Calculated properties

Tl2BiSbO4 (space group C2) was studied in r2SCAN+rVV10, where its net magnetization equals 0.00 μB/atom.
Within r2SCAN meta-GGA, GdTa₃C₄ (space group R3̄m, No. 166) is found to have a maximum on-site magnetic moment of 6.91 Bohr magnetons, a μ_0M of 0.00 T, a spin polarization ratio at the Fermi energy (absolute value) of 0.0 % and an energy gain of the FM state over the most stable alternative spin configuration of -8 meV per magnetic atom.
Within r2SCAN+rVV10, Tl2Cu2PdO4 (space group I4/mmm) is found to have an enthalpy of formation of -0.60 eV per atom.
Within DFT (PBE), Li₂AlCrS₄ (space group P3̄m1, No. 164) is found to have an enthalpy of formation of -1.13 eV per atom.
AgYSe₂ (space group R3̄m, No. 166) was studied in r2SCAN meta-GGA, where its net magnetization equals 0.00 μB/atom.
CoMnAsO6 (space group P42nm) was studied in DFT (PBE), where its mean atomic volume equals 9.3 Å^3/atom.
Bi2TeO6 (space group P21/c) was studied in r2SCAN meta-GGA, where its enthalpy of formation equals -1.26 eV per atom.
ordered Hf₀.₅Zr₀.₅B₂ (space group P6/mmm, No. 191) was studied in r2SCAN meta-GGA, where its density equals 8.59 g/cm^3, its energy relative to competing phases equals -1 meV per atom, its atomisation energy per atom equals 7.20 eV per atom and its DOS(E_F) equals 0.09 per eV per atom.
Within r2SCAN+U, CoFeVO₄ (space group Imma, No. 74) is found to have a density of 5.08 g/cm^3 and an energy relative to competing phases of 9 meV per atom.
CaCu₃Ni₄O₁₂ (space group Im3̄, No. 204) was studied in r2SCAN meta-GGA, where its mean atomic volume equals 9.0 Å^3/atom.
TbPt₂Zn (space group Fm3̄m, No. 225) was studied in DFT (PBE) (remark: 4f moments left out), where its net magnetization equals 0.00 μB/atom.
KSnBi (space group P6₃mc, No. 186) was studied in r2SCAN+rVV10, where its density equals 5.34 g/cm^3, its energy relative to competing phases equals 25 meV per atom and its atomisation energy per atom equals 2.63 eV per atom.
YMnPO (space group R-3m) was studied in r2SCAN meta-GGA, where its maximum on-site magnetic moment equals 3.73 Bohr magnetons, its μ_0M equals 0.00 T and its energy gain of the FM state over the most stable alternative spin configuration equals -413.8 meV per magnetic atom.
KCu₂O₄ (space group Fmmm, No. 69) was studied in r2SCAN meta-GGA, where its net magnetization equals 0.14 μB/atom.
Within r2SCAN+D4, N3S4Br (space group Cmcm) is found to have a density of 2.50 g/cm^3 and an energy relative to competing phases of 413 meV per atom.
KNbF6 (space group Fm-3m) was studied in DD-r2SCANH with spin-orbit coupling, where its theoretical band-gap energy equals 12.64 eV.
Within r2SCAN+U fit to orders, mean field, FeCrF₇ (space group Imma, No. 74) (transition: Néel) is found to have a molecular-field Néel point (fit to ordered spin states) of 168 K.
LiCuMn₂N₂ (space group Pm, No. 6) was studied in r2SCAN meta-GGA, where its maximum on-site magnetic moment equals 2.79 Bohr magnetons, its μ_0M equals 0.00 T and its spin polarization ratio at the Fermi energy (absolute value) equals 0.0 %.
Fe₃Te₃O₁₄ (space group P1, No. 1) was studied in r2SCAN+U (remark: the magnetic order is undecided), where its maximum on-site magnetic moment equals 3.92 Bohr magnetons, its μ_0M equals 0.21 T and its energy gain of the FM state over the most stable alternative spin configuration equals -75 meV per magnetic atom.
VTcCl6 (space group P-1) was studied in r2SCAN+U, where its maximum on-site magnetic moment equals 2.31 Bohr magnetons, its μ_0M equals 0.00 T and its energy gain of the FM state over the most stable alternative spin configuration equals -98 meV per magnetic atom.
Within PBEsol+DMFT at 600 K, paramagnetic, LiNbO3-type manganese titanate is found to have a maximum DMFT instantaneous local moment √⟨m_z²⟩ of 4.84 Bohr magnetons and a largest long-lived local moment along one axis in paramagnetic DMFT of 4.8 Bohr magnetons.
Sc4CSb2 (space group I4/mmm) (no spin) was studied in r2SCAN meta-GGA, where its K_0 equals 83 GPa.
CaPd₅ (space group P6/mmm, No. 191) was studied in DFT (PBE), where its enthalpy of formation equals -0.37 eV per atom.
Ta₂NbAu (space group P4₂/mmc, No. 131) was studied in r2SCAN meta-GGA (remark: the magnetic order is undecided), where its maximum on-site magnetic moment equals 0.12 Bohr magnetons, its μ_0M equals 0.06 T, its spin polarization ratio at the Fermi energy (absolute value) equals 1 % and its energy gain of the FM state over the most stable alternative spin configuration equals 2 meV per magnetic atom.
Ho₃InO₆ (space group R3, No. 146) was studied in HSE06 hybrid DFT (remark: 4f levels left out), where its theoretical min. direct gap equals 5.20 eV.
titanium tetrafluoride (TiF₄) (space group I4/mmm, No. 139) was studied in r2SCAN+rVV10, where its net magnetization equals 0.00 μB/atom.
Within DFT (PBE), LiInI4 (space group C2) is found to have an enthalpy of formation of -0.77 eV per atom.
Within r2SCAN+rVV10, KSiB₃ (space group Pnnm, No. 58) is found to have a net magnetization of 0.00 μB/atom.
YAuBi (space group Pnma) was studied in r2SCAN meta-GGA, where its net magnetization equals 0.00 μB/atom.
Within r2SCAN meta-GGA, Nb₂Ir₆B (space group Fm3̄m, No. 225) is found to have an enthalpy of formation of -0.54 eV per atom.
Pb₃WO₆ (space group P2₁/c, No. 14) was studied in r2SCAN meta-GGA, where its mean atomic volume equals 15.3 Å^3/atom.
K₂BiAs (space group P2₁2₁2₁, No. 19) was studied in r2SCAN+rVV10, where its density equals 4.27 g/cm^3, its energy relative to competing phases equals 10 meV per atom and its atomisation energy per atom equals 2.39 eV per atom.